{"compound": "Ca2SnO4", "space_group": "#74", "method": "DFT-r2SCAN", "O rms displacement from equilibrium along a, ⟨u_a²⟩^(1/2), at 298 K [Å]": 0.080, "rms displacement u_rms of O along [010] at T = 298 K [Å]": 0.087, "rms vibrational amplitude of oxygen in the c direction at 298 K [Å]": 0.080}
{"compound": "Cs2MoBrCl5", "space_group": "#107", "method": "r2SCAN+U+rVV10", "rms vibrational amplitude of cesium in the c direction at 298 K [Å]": 0.166, "rms thermal displacement of Cs atoms normal to the c axis at 298 K [Å]": 0.156, "rms vibrational amplitude of molybdenum in the c direction at 298 K [Å]": 0.126, "rms thermal displacement of Mo atoms normal to the c axis at 298 K [Å]": 0.134, "rms vibrational amplitude of bromine in the c direction at 298 K [Å]": 0.129, "rms thermal displacement of Br atoms normal to the c axis at 298 K [Å]": 0.151}
{"compound": "melilite-type Y2Be2SiO7", "method": "DFT-r2SCAN", "rms vibrational amplitude of yttrium in the c direction at 298 K [Å]": 0.065, "rms thermal displacement of Y atoms normal to the c axis at 298 K [Å]": 0.061, "rms vibrational amplitude of beryllium in the c direction at 298 K [Å]": 0.066, "rms thermal displacement of Be atoms normal to the c axis at 298 K [Å]": 0.071, "rms vibrational amplitude of silicon in the c direction at 298 K [Å]": 0.057, "rms thermal displacement of Si atoms normal to the c axis at 298 K [Å]": 0.055}
{"compound": "MnSn(BO3)2", "space_group": "R-3", "method": "r2SCAN+U", "rms vibrational amplitude of manganese in the c direction at 298 K [Å]": 0.076, "rms thermal displacement of Mn atoms normal to the c axis at 298 K [Å]": 0.076, "rms vibrational amplitude of tin in the c direction at 298 K [Å]": 0.064, "rms thermal displacement of Sn atoms normal to the c axis at 298 K [Å]": 0.056, "rms vibrational amplitude of boron in the c direction at 298 K [Å]": 0.076, "rms thermal displacement of B atoms normal to the c axis at 298 K [Å]": 0.065}
{"compound": "Ti5AlSb2", "space_group": "I4/mcm", "method": "DFT-r2SCAN", "rms vibrational amplitude of titanium in the c direction at 298 K [Å]": 0.079, "rms thermal displacement of Ti atoms normal to the c axis at 298 K [Å]": 0.074, "rms vibrational amplitude of aluminum in the c direction at 298 K [Å]": 0.065, "rms thermal displacement of Al atoms normal to the c axis at 298 K [Å]": 0.076, "rms vibrational amplitude of antimony in the c direction at 298 K [Å]": 0.083, "rms thermal displacement of Sb atoms normal to the c axis at 298 K [Å]": 0.068}
{"compound": "Na3B20", "space_group": "Cmmm", "method": "DFT-r2SCAN", "Na rms displacement from equilibrium along a, ⟨u_a²⟩^(1/2), at 298 K [Å]": 0.125, "rms displacement u_rms of Na along [010] at T = 298 K [Å]": 0.126, "rms vibrational amplitude of sodium in the c direction at 298 K [Å]": 0.115, "B rms displacement from equilibrium along a, ⟨u_a²⟩^(1/2), at 298 K [Å]": 0.063, "rms displacement u_rms of B along [010] at T = 298 K [Å]": 0.062, "rms vibrational amplitude of boron in the c direction at 298 K [Å]": 0.071}
{"compound": "InAlS2", "space_group": "C2/m", "method": "r2SCAN+rVV10", "S rms displacement from equilibrium along a, ⟨u_a²⟩^(1/2), at 298 K [Å]": 0.110, "rms displacement u_rms of S along [010] at T = 298 K [Å]": 0.107, "rms vibrational amplitude of sulfur in the c direction at 298 K [Å]": 0.120}
{"compound": "defect chalcopyrite HgIn2Te4", "space_group": "#82", "method": "r2SCAN+rVV10", "rms vibrational amplitude of mercury in the c direction at 298 K [Å]": 0.162, "rms thermal displacement of Hg atoms normal to the c axis at 298 K [Å]": 0.161, "rms vibrational amplitude of indium in the c direction at 298 K [Å]": 0.129, "rms thermal displacement of In atoms normal to the c axis at 298 K [Å]": 0.136, "rms vibrational amplitude of tellurium in the c direction at 298 K [Å]": 0.128, "rms thermal displacement of Te atoms normal to the c axis at 298 K [Å]": 0.130}
{"compound": "BaAl4Sb2O12", "space_group": "#87", "method": "DFT-r2SCAN", "rms vibrational amplitude of barium in the c direction at 298 K [Å]": 0.098, "rms thermal displacement of Ba atoms normal to the c axis at 298 K [Å]": 0.088, "rms vibrational amplitude of aluminum in the c direction at 298 K [Å]": 0.054, "rms thermal displacement of Al atoms normal to the c axis at 298 K [Å]": 0.062, "rms vibrational amplitude of antimony in the c direction at 298 K [Å]": 0.045, "rms thermal displacement of Sb atoms normal to the c axis at 298 K [Å]": 0.054}
{"compound": "Co7O2(AsO6)(AsO4)", "space_group": "#74", "method": "r2SCAN+U", "O rms displacement from equilibrium along a, ⟨u_a²⟩^(1/2), at 298 K [Å]": 0.078, "rms displacement u_rms of O along [010] at T = 298 K [Å]": 0.074, "rms vibrational amplitude of oxygen in the c direction at 298 K [Å]": 0.078}
{"compound": "tetragonal Mg2CoH5", "method": "DFT-r2SCAN", "rms vibrational amplitude of magnesium in the c direction at 298 K [Å]": 0.095, "rms thermal displacement of Mg atoms normal to the c axis at 298 K [Å]": 0.092, "rms vibrational amplitude of cobalt in the c direction at 298 K [Å]": 0.069, "rms thermal displacement of Co atoms normal to the c axis at 298 K [Å]": 0.068, "rms vibrational amplitude of hydrogen in the c direction at 298 K [Å]": 0.181, "rms thermal displacement of H atoms normal to the c axis at 298 K [Å]": 0.149}
{"compound": "SrMg2N2", "space_group": "#164", "method": "DFT-r2SCAN", "rms vibrational amplitude of strontium in the c direction at 298 K [Å]": 0.084, "rms thermal displacement of Sr atoms normal to the c axis at 298 K [Å]": 0.077, "rms vibrational amplitude of magnesium in the c direction at 298 K [Å]": 0.071, "rms thermal displacement of Mg atoms normal to the c axis at 298 K [Å]": 0.076, "rms vibrational amplitude of nitrogen in the c direction at 298 K [Å]": 0.077, "rms thermal displacement of N atoms normal to the c axis at 298 K [Å]": 0.073}
{"compound": "Al2Ge2O7", "space_group": "#15", "method": "DFT-r2SCAN", "O rms displacement from equilibrium along a, ⟨u_a²⟩^(1/2), at 298 K [Å]": 0.086, "rms displacement u_rms of O along [010] at T = 298 K [Å]": 0.082, "rms vibrational amplitude of oxygen in the c direction at 298 K [Å]": 0.089}
{"compound": "Mg4FeO5", "space_group": "#2", "method": "r2SCAN+U", "Mg rms displacement from equilibrium along a, ⟨u_a²⟩^(1/2), at 298 K [Å]": 0.064, "rms displacement u_rms of Mg along [010] at T = 298 K [Å]": 0.064, "rms vibrational amplitude of magnesium in the c direction at 298 K [Å]": 0.066, "Fe rms displacement from equilibrium along a, ⟨u_a²⟩^(1/2), at 298 K [Å]": 0.066, "rms displacement u_rms of Fe along [010] at T = 298 K [Å]": 0.063, "rms vibrational amplitude of iron in the c direction at 298 K [Å]": 0.061}
{"compound": "alpha-PbO2-type GeO2", "method": "DFT-r2SCAN", "Ge rms displacement from equilibrium along a, ⟨u_a²⟩^(1/2), at 298 K [Å]": 0.051, "rms displacement u_rms of Ge along [010] at T = 298 K [Å]": 0.050, "rms vibrational amplitude of germanium in the c direction at 298 K [Å]": 0.047, "O rms displacement from equilibrium along a, ⟨u_a²⟩^(1/2), at 298 K [Å]": 0.061, "rms displacement u_rms of O along [010] at T = 298 K [Å]": 0.059, "rms vibrational amplitude of oxygen in the c direction at 298 K [Å]": 0.057}
{"compound": "MgCdS2", "space_group": "I-42d", "method": "DFT-r2SCAN", "rms vibrational amplitude of magnesium in the c direction at 298 K [Å]": 0.113, "rms thermal displacement of Mg atoms normal to the c axis at 298 K [Å]": 0.115, "rms vibrational amplitude of cadmium in the c direction at 298 K [Å]": 0.124, "rms thermal displacement of Cd atoms normal to the c axis at 298 K [Å]": 0.124, "rms vibrational amplitude of sulfur in the c direction at 298 K [Å]": 0.108, "rms thermal displacement of S atoms normal to the c axis at 298 K [Å]": 0.109}
{"compound": "YbAl2S4", "space_group": "Cccm", "method": "DFT-r2SCAN", "S rms displacement from equilibrium along a, ⟨u_a²⟩^(1/2), at 298 K [Å]": 0.089, "rms displacement u_rms of S along [010] at T = 298 K [Å]": 0.103, "rms vibrational amplitude of sulfur in the c direction at 298 K [Å]": 0.099}
{"compound": "Ba4ZrN4", "space_group": "P-1", "method": "DFT-r2SCAN", "Ba rms displacement from equilibrium along a, ⟨u_a²⟩^(1/2), at 298 K [Å]": 0.110, "rms displacement u_rms of Ba along [010] at T = 298 K [Å]": 0.117, "rms vibrational amplitude of barium in the c direction at 298 K [Å]": 0.112, "Zr rms displacement from equilibrium along a, ⟨u_a²⟩^(1/2), at 298 K [Å]": 0.085, "rms displacement u_rms of Zr along [010] at T = 298 K [Å]": 0.088, "rms vibrational amplitude of zirconium in the c direction at 298 K [Å]": 0.085}
{"compound": "Ba2NbVO6", "space_group": "#139", "method": "r2SCAN+U", "rms vibrational amplitude of barium in the c direction at 298 K [Å]": 0.073, "rms thermal displacement of Ba atoms normal to the c axis at 298 K [Å]": 0.077, "rms vibrational amplitude of niobium in the c direction at 298 K [Å]": 0.053, "rms thermal displacement of Nb atoms normal to the c axis at 298 K [Å]": 0.056, "rms vibrational amplitude of vanadium in the c direction at 298 K [Å]": 0.057, "rms thermal displacement of V atoms normal to the c axis at 298 K [Å]": 0.059}
{"compound": "K3Ta3Si2O13", "space_group": "#189", "method": "DFT-r2SCAN", "rms vibrational amplitude of potassium in the c direction at 298 K [Å]": 0.113, "rms thermal displacement of K atoms normal to the c axis at 298 K [Å]": 0.124, "rms vibrational amplitude of tantalum in the c direction at 298 K [Å]": 0.079, "rms thermal displacement of Ta atoms normal to the c axis at 298 K [Å]": 0.058, "rms vibrational amplitude of silicon in the c direction at 298 K [Å]": 0.064, "rms thermal displacement of Si atoms normal to the c axis at 298 K [Å]": 0.059}
{"compound": "USb2O6", "space_group": "C2/m", "method": "r2SCAN+rVV10", "O rms displacement from equilibrium along a, ⟨u_a²⟩^(1/2), at 298 K [Å]": 0.110, "rms displacement u_rms of O along [010] at T = 298 K [Å]": 0.093, "rms vibrational amplitude of oxygen in the c direction at 298 K [Å]": 0.122}
{"compound": "Cu2TiS3", "space_group": "#12", "method": "DFT-r2SCAN", "S rms displacement from equilibrium along a, ⟨u_a²⟩^(1/2), at 298 K [Å]": 0.092, "rms displacement u_rms of S along [010] at T = 298 K [Å]": 0.091, "rms vibrational amplitude of sulfur in the c direction at 298 K [Å]": 0.091}
{"compound": "Zn2WO4", "space_group": "C2/c", "method": "r2SCAN+U", "O rms displacement from equilibrium along a, ⟨u_a²⟩^(1/2), at 298 K [Å]": 0.093, "rms displacement u_rms of O along [010] at T = 298 K [Å]": 0.089, "rms vibrational amplitude of oxygen in the c direction at 298 K [Å]": 0.088}
{"compound": "AlCrRhO6", "space_group": "P42nm", "method": "DFT-r2SCAN", "rms vibrational amplitude of aluminum in the c direction at 298 K [Å]": 0.054, "rms thermal displacement of Al atoms normal to the c axis at 298 K [Å]": 0.061, "rms vibrational amplitude of chromium in the c direction at 298 K [Å]": 0.051, "rms thermal displacement of Cr atoms normal to the c axis at 298 K [Å]": 0.062, "rms vibrational amplitude of rhodium in the c direction at 298 K [Å]": 0.045, "rms thermal displacement of Rh atoms normal to the c axis at 298 K [Å]": 0.049}
{"compound": "MgP6N12H4", "space_group": "#64", "method": "DFT-r2SCAN", "N rms displacement from equilibrium along a, ⟨u_a²⟩^(1/2), at 298 K [Å]": 0.076, "rms displacement u_rms of N along [010] at T = 298 K [Å]": 0.070, "rms vibrational amplitude of nitrogen in the c direction at 298 K [Å]": 0.072, "H rms displacement from equilibrium along a, ⟨u_a²⟩^(1/2), at 298 K [Å]": 0.112, "rms displacement u_rms of H along [010] at T = 298 K [Å]": 0.206, "rms vibrational amplitude of hydrogen in the c direction at 298 K [Å]": 0.128}
{"compound": "In2O(PO4)", "space_group": "#2", "method": "DFT-r2SCAN", "O rms displacement from equilibrium along a, ⟨u_a²⟩^(1/2), at 298 K [Å]": 0.088, "rms displacement u_rms of O along [010] at T = 298 K [Å]": 0.086, "rms vibrational amplitude of oxygen in the c direction at 298 K [Å]": 0.087}
{"compound": "HgP2", "space_group": "#33", "method": "DFT-r2SCAN", "Hg rms displacement from equilibrium along a, ⟨u_a²⟩^(1/2), at 298 K [Å]": 0.125, "rms displacement u_rms of Hg along [010] at T = 298 K [Å]": 0.131, "rms vibrational amplitude of mercury in the c direction at 298 K [Å]": 0.133, "P rms displacement from equilibrium along a, ⟨u_a²⟩^(1/2), at 298 K [Å]": 0.095, "rms displacement u_rms of P along [010] at T = 298 K [Å]": 0.092, "rms vibrational amplitude of phosphorus in the c direction at 298 K [Å]": 0.092}
{"compound": "TmP5", "space_group": "#11", "method": "DFT-r2SCAN", "Tm rms displacement from equilibrium along a, ⟨u_a²⟩^(1/2), at 298 K [Å]": 0.085, "rms displacement u_rms of Tm along [010] at T = 298 K [Å]": 0.075, "rms vibrational amplitude of thulium in the c direction at 298 K [Å]": 0.074, "P rms displacement from equilibrium along a, ⟨u_a²⟩^(1/2), at 298 K [Å]": 0.083, "rms displacement u_rms of P along [010] at T = 298 K [Å]": 0.079, "rms vibrational amplitude of phosphorus in the c direction at 298 K [Å]": 0.080}
{"compound": "Mg(OH)F", "space_group": "#62", "method": "DFT-r2SCAN", "Mg rms displacement from equilibrium along a, ⟨u_a²⟩^(1/2), at 298 K [Å]": 0.075, "rms displacement u_rms of Mg along [010] at T = 298 K [Å]": 0.073, "rms vibrational amplitude of magnesium in the c direction at 298 K [Å]": 0.088, "O rms displacement from equilibrium along a, ⟨u_a²⟩^(1/2), at 298 K [Å]": 0.084, "rms displacement u_rms of O along [010] at T = 298 K [Å]": 0.082, "rms vibrational amplitude of oxygen in the c direction at 298 K [Å]": 0.083}
{"compound": "Cs2AgF4", "space_group": "#64", "method": "DFT-r2SCAN", "Cs rms displacement from equilibrium along a, ⟨u_a²⟩^(1/2), at 298 K [Å]": 0.127, "rms displacement u_rms of Cs along [010] at T = 298 K [Å]": 0.153, "rms vibrational amplitude of cesium in the c direction at 298 K [Å]": 0.153, "Ag rms displacement from equilibrium along a, ⟨u_a²⟩^(1/2), at 298 K [Å]": 0.116, "rms displacement u_rms of Ag along [010] at T = 298 K [Å]": 0.108, "rms vibrational amplitude of silver in the c direction at 298 K [Å]": 0.108}
{"compound": "BaCo2V2O8", "space_group": "#142", "method": "r2SCAN+U", "rms vibrational amplitude of oxygen in the c direction at 298 K [Å]": 0.090, "rms thermal displacement of O atoms normal to the c axis at 298 K [Å]": 0.090}
{"compound": "AgGe2AsSe6", "space_group": "#15", "method": "r2SCAN+rVV10", "Ag rms displacement from equilibrium along a, ⟨u_a²⟩^(1/2), at 298 K [Å]": 0.157, "rms displacement u_rms of Ag along [010] at T = 298 K [Å]": 0.243, "rms vibrational amplitude of silver in the c direction at 298 K [Å]": 0.182, "Ge rms displacement from equilibrium along a, ⟨u_a²⟩^(1/2), at 298 K [Å]": 0.113, "rms displacement u_rms of Ge along [010] at T = 298 K [Å]": 0.124, "rms vibrational amplitude of germanium in the c direction at 298 K [Å]": 0.116}